Calculated properties

r2SCAN+rVV10 on r2SCAN geometries run on Ru (P63/mmc), cleavage through a sheet of Al on Ru sites in the (0001) plane, 5.26 Al per nm² or 1 per 3 primitive cells of the plane, neutral cell, cut between atomic planes 2.13 Å apart (remark: not checked against measurements) finished: relaxed cleavage energy (sum over both faces) = 5.56 J/m²